Simulation summary

aqueous-phase HF2⁻ attack cleaving the Hf–N linkage of the HfF3-NHHf(OH)3 cluster representing an oxidized hafnium nitride surface, 3 additional explicit water molecules, 1 M etchant, pathway in which the metal first binds the incoming group by PBE0-D3(BJ)/SMD//B3LYP-D4 (remark: this method missed its lab check; the metal has fewer neighbors than in many solids, so may react far more easily than its film; the metal may hold too few waters; ωB97M-V's barriers on metals are below measured ones; forms with a further bridge, which can be much lower, were left out) => overall free-energy barrier ΔG‡ (25 °C, largest climb from the reactants or any earlier minimum) 71.0 kJ mol⁻¹, base-10 logarithm of the per-bond Eyring rate in s⁻¹ at 25 °C and an etchant concentration of 1 mol L⁻¹ 0.3
gas-phase formation of Ta(CH3O)4I and CH3OH from Ta(CH3O)5 and HI by protonolysis by PBE0-D3(BJ)//ωB97X-D3(BJ) (remark: the same calculation in ωB97M-V missed its lab check on activation energies; a lower saddle may exist) => activation enthalpy ΔH‡ at 298 K for the singlet pathway from isolated reactants -25.0 kJ mol⁻¹
gas-phase formation of BBr(CH3)2 and CH4 from B(CH3)3 and HBr by protonolysis by transition-state theory with Eckart tunneling on ωB97M-V//ωB97X-D3(BJ) (remark: this method missed its lab check on rates) => log10 of the per-collision reaction probability at 100 °C in the high-pressure limit -14.6, log10 of the per-collision reaction probability at 200 °C in the high-pressure limit -12.4, log10 of the per-collision reaction probability at 300 °C in the high-pressure limit -10.9, log10 of the per-collision reaction probability at 400 °C in the high-pressure limit -9.8
(101)-oriented α-cristobalite SiO2 with a single-silanol surface concentration of 4.9 × 10¹⁴ cm⁻², O atom (in C4H12NO3Si; bonded to O and Si) of the adsorbed product of the step O-SiMe2(NMe2)* + O3 → O-SiMe(NMe2)(OOOMe)* (earlier: SiMe2(NMe2)2 binds at O-H and loses NMe2 as HNMe2), 0.61 nm⁻² coverage by r2SCAN ΔSCF on r2SCAN+rVV10 geometries (remark: not checked against measurements; the product may have lower forms; less sure, as electrons probably drifted into a level that the hole pulls down) => ΔBE(O 1s) vs. O bonded to O in O3(g) -3.95 eV, final-state relaxation contribution to the O 1s chemical shift referenced to O bonded to O in the free O3 molecule -1.98 eV
amorphous Si3N4 with 4.3 × 10¹⁴ F/cm² and 4.3 × 10¹⁴ NH/cm², etch step (*N)3SiF + Cl(g) → (*N)2SiClF + *N• (Cl• breaking the Si-N back bond, from the Si side), site Si initially bonded to F (1.58 Å), N (1.73 Å), N (1.77 Å) and N (1.80 Å), breaking the 1.80 Å bond, 1.16 nm² cell by r2SCAN+rVV10 (remark: its edge-sharing tetrahedra may be unusually reactive; one patch of a glass that a learned potential made; one site of one small amorphous model; the surface is metastable, as it has a lower form; without the halogen atom's spin-orbit coupling) => ZPE(product) − ZPE(separated reactants) 0.02 eV
Al3 Os2 [I4/mmm, #139], isolated [110] nanowire with a diameter of 0.44 nm, made, Al3Os2 per period, 5 atoms in total by RPBE on rescaled r2SCAN geometries (remark: partly reconstructed from the ideal cut) => max. site magnetic moment 0.16 μ_B, minimum atomic magnetic moment m_min (negative when opposite to the largest moment) 0.03 μ_B, summed site magnetic moments Σm_i per 5-atom cell 0.32 μ_B
tantalum carbide (TaC) [Fm-3m, #225], Bi dissolved, chemical-potential range limited by precipitation of the pure elements or by vacancies forming spontaneously, without other compounds as competing phases by optB86b-vdW on r2SCAN geometries (remark: the same calculation in r2SCAN missed its lab check; may not be converged with the cell's size; this route is in doubt) => Ta-rich equilibrium activation enthalpy of diffusion via V_C, with its most stable site as the zero of energy 6.16 eV, activation energy for C-vacancy-mediated diffusion at equilibrium under C-rich conditions, referenced to the most stable site 7.95 eV
the reaction SiF4* → SiF3* + F* on Si-terminated Mo3Si(110) precovered with 14.8 Si per nm², 1.35 nm² cell by rev-vdW-DF2 (remark: this method missed its lab check on clean surfaces' barriers; the surface itself rearranges; the layer rearranges into a higher form than its reference, and a lower one may exist; an adsorbed state may be short-lived; the layer has a lower arrangement that the search missed) => ETS − E(separately adsorbed products) 1.52 eV
reaction AlH3(N(CH3)3)* → AlH3* + N(CH3)3* on Al-terminated RuAl(100) precovered with 3.1 (Cp) per nm², simulation cell of 1.61 nm² in the surface plane by harmonic transition-state theory on r2SCAN+rVV10//rev-vdW-DF2 (remark: the same calculation in rev-vdW-DF2 missed its lab check on clean surfaces' barriers; no saddle, and the path may rise further; may be too fast, as any rise to the separated fragments isn't counted) => log10 k_fwd (s⁻¹) at 200 °C 4.7, log10 k_fwd (s⁻¹) at 300 °C 6.4, log10 k_fwd (s⁻¹) at 400 °C 7.6, log10(reaction probability per collision from the gas) at 300 °C, site blocking by the layer ignored -1.0
monoclinic zirconia, Y_Zr, charge +1, spin 1, about C1 symmetry, nucleus: O with 2 Zr at 2.17 to 2.20 Å and 1 Y at 2.37 Å, with the most spin by hybrid DFT (HSE06) (remark: a lower, rearranged state exists) => isotropic part of the ¹⁷O hyperfine tensor -21.6 MHz, axial component of the ¹⁷O hyperfine tensor, (A∥ − A_iso)/2 -61.2 MHz, ¹⁷O quadrupole coupling constant -14.7 MHz, EFG asymmetry parameter η 0.27, spin-up minus spin-down electron count in the atom's Voronoi cell 0.829 electrons, local s-channel spin population (PAW-sphere projection) 0.011 electrons
2D SnSiS2 (SnS prototype), top Si+S, bottom Sn+S, coherent reversal path at constant lattice by DFT (r2SCAN) (remark: not checked against measurements; the gap closes away from the polar form, so it's sensitive to the k-mesh) => barrier to polarisation reversal 912.08 meV per 4-atom cell
2H-MoS2 [P63/mmc], N on S's site next to Re on Mo's site, 2H polytype, at the measured lattice, charge 0 by DFT (r2SCAN) (remark: such values missed their lab check, which had only other elements) => ΔEB(Mo 3d) relative to the perfect crystal (initial state, mean of 2 atoms 2.3 Å from the defect centre) 0.08 eV, initial-state shift in S 2p core-electron binding energy (ΔCEBE) from its perfect-crystal value, for a single atom 2.4 Å from the defect center 0.17 eV, ΔEB(S 2p) relative to the perfect crystal (initial state, mean of 2 atoms 2.6 Å from the defect centre) 0.21 eV, ΔEB(S 2p) relative to the perfect crystal (initial state, mean of 2 atoms 3.2 Å from the defect centre) 0.28 eV, ΔEB(Mo 3d) relative to the perfect crystal (initial state, mean of 2 atoms 3.3 Å from the defect centre) 0.10 eV, ΔEB(S 2p) relative to the perfect crystal (initial state, mean of 2 atoms 3.4 Å from the defect centre) -0.08 eV
diffusion of the pair of substitutional Ta and a vacancy on Al sites along the Σ5 (210)[001] symmetric tilt grain boundary in L12 Al3Sc by RPBE (remark: not checked against measurements) => E_segr vs the same defect in bulk Al3Sc (<0 = bound) -1.13 eV
HZO (HfZrO4) [Pc, #7], Ta_Hf-Sr_Hf pair, ordered alloy, lowest-energy configuration for each charge state by DFT (r2SCAN) (remark: the supercell may bias an open shell's anisotropy; not checked against measurements) => ∂E^f/∂ε_biax, (001) plane, tensile ε > 0, q = -2, EF = VBM -213 meV/%, formation energy change per unit tensile strain under [100] uniaxial stress, q = -2, EF at the valence band maximum -17 meV/%
gas-phase reaction of Al(N(CH3)2)3 with atomic oxygen to form Al(CH3NCH2)(N(CH3)2)2 and OH by PW6B95-D3(BJ)//ωB97X-D3(BJ) => ΔHr(T = 298 K) -54.5 kJ mol⁻¹
bare α-Al2O3(0001), F atom (bonded to C, and to Al of the surface; one of 2 alike) of intact adsorbed hexafluoroacetylacetone (enol), coverage 0.73 per nm² by PBEsol ΔSCF on r2SCAN+rVV10 geometries (remark: not checked against measurements; at best metastable, as a reacted form is lower; a bond of the surface opens) => core-level F 1s binding-energy shift (relative to F bonded to C in gaseous Hhfac, a weighted mean over 4 such atoms) -0.76 eV
short-circuited Pt(111)/Hf0.5Zr0.5O2(111)/Pt(111) capacitor with the film in the ferroelectric Pca2_1 phase, 6 cation planes thick, ordered alloy, fcc Pt strained to fit the film, abrupt single-domain model, polarization counted from cubic fluorite, with 1/2 O added for each outermost cation at its top interface, polarized away from the top interface, at the interface that the polarization points away from by r2SCAN+rVV10 (remark: not checked against measurements; an electrode reconstructed) => number of contacts from film O to electrode Pt, normalized by interface area 15.5 per nm², minimum distance between O in the film and Pt in the electrode 2.01 Å, average O(film)–Pt(electrode) bond length 2.05 Å, number of contacts from film Hf to electrode Pt, normalized by interface area 8.8 per nm², minimum distance between Hf in the film and Pt in the electrode 3.36 Å, average Hf(film)–Pt(electrode) bond length 3.47 Å
amorphous oxide with a metal composition of In:Ga:Zn = 2:1:1, In atom (bonded to 5 O; 3.55 Å from the defect) at an O vacancy with one H 3.4 Å away (charge -1; as H on metal; the missing O was bonded to 3 In and 1 Zn; the metals nearest to the vacant site are Ga at 1.6 Å, In at 1.7 Å, In at 2.4 Å, Zn at 3.0 Å and In at 3.6 Å) by DFT (r2SCAN) (remark: such values missed their lab check, which had only other elements; a learned potential made the glass; metals trap two of the electrons, and in HSE06 such forms are almost never as stable as charge +1) => ¹¹⁵In nuclear quadrupole coupling constant (C_Q) -134 MHz, EFG asymmetry parameter η 0.74
(111) superlattice composed of the perovskites SrTiO3 and BaZrO3, 2/2 periodicity in cation planes, stress-free cell, space group P1, pseudocubic frame with a ≤ b ≤ c by r2SCAN+rVV10 (remark: not checked against measurements) => lattice constant a 4.050 Å, unit cell parameter b 4.050 Å, unit cell parameter c 4.050 Å, Vf.u. 66.43 Å^3, ⟨B–X–B⟩ angle (B = octahedral cation, X = bridging anion) 173.5 deg, maximum lattice angle deviation from 90° 0.1 deg
indium gallium oxide (amorphous, 3 In per 1 Ga), In atom (bonded to 6 O; 3.77 Å from the defect) at interstitial H (charge -1; as H on metal; nearest metals Ga at 1.7 Å, In at 2.3 Å, Ga at 2.9 Å, Ga at 3.2 Å and In at 3.3 Å) by DFT (r2SCAN) (remark: not checked against measurements; a learned potential made the glass; usually not the lowest form at this charge; without the cell's charged background, about 0.2 eV higher per unit of positive charge; with the core hole its sign may differ) => In 1s binding energy shift without final-state effects, relative to the In average in the defect-free film -0.19 eV, ΔEB(In 1s, initial state) with respect to the same site in the defect-free cell -0.12 eV
amorphous oxide with a metal composition of In:Ga:Zn = 2:3:1, In atom (bonded to 6 O; 2.78 Å from the defect) at interstitial H (charge -1; as a hydroxyl; nearest metals Zn at 2.2 Å, In at 2.4 Å, In at 2.6 Å, In at 2.8 Å and Ga at 3.3 Å) by LAK on r2SCAN geometries (remark: such values missed their lab check, which had only other elements; a learned potential made the glass; metals trap two of the electrons, and in HSE06 such forms are almost never as stable as charge +1) => ¹¹⁵In nuclear quadrupole coupling constant (C_Q) -380 MHz
[Mn(CH2N5)(OH)(H2O)4] in aqueous solution, distorted octahedral, sextet, ligand bound by 1 ring N; ligand, in any protonation state: 5-aminotetrazolate by ωB97M-V/SMD//B3LYP-D4 with no outer waters => Mn–N(ring) Wiberg bond index 0.21, Wiberg bond index (WBI) between Mn and the hydroxo ligand 0.31, minimum Mn–water Wiberg bond order 0.08, maximum Mn–OH₂ Wiberg bond index 0.14
ZnInGaO4 [R3m], V on Zn's site, ordered model, charge +1, 2 unpaired electrons, no free-carrier scattering, 1e20 defects/cm³ by HSE06 (partly with r2SCAN force constants) + T-matrix and Boltzmann transport (remark: the same calculation in r2SCAN missed its lab check on dopants that give free carriers; the defect's scattering is probably a little low; leaves out scattering by the defect's spin or reorientation; the real, disordered material conducts heat much less well) => average phonon-defect scattering rate at 0.5 THz 0.0015 ns⁻¹, average phonon-defect scattering rate at 1 THz 0.035 ns⁻¹, average phonon-defect scattering rate at 1.5 THz 0.32 ns⁻¹, average phonon-defect scattering rate at 2 THz 1.2 ns⁻¹, average phonon-defect scattering rate at 3 THz 21 ns⁻¹, average phonon-defect scattering rate at 4 THz 17 ns⁻¹
indium gallium oxide (amorphous, 2 In per 1 Ga), O atom (bonded to 2 In and 1 Ga; 3.72 Å from the defect) at an O vacancy holding one H (charge -1; as H on metal; the missing O was bonded to 2 In and 2 Ga; nearest metals In at 1.9 Å, Ga at 1.9 Å, Ga at 2.1 Å, In at 2.6 Å and Ga at 3.5 Å) by DFT (r2SCAN) (remark: such values missed their lab check; a learned potential made the glass; metals trap two of the electrons, and in HSE06 such forms are almost never as stable as charge +1) => nuclear quadrupole coupling constant C_Q of ¹⁷O 4.77 MHz, EFG asymmetry parameter η 0.13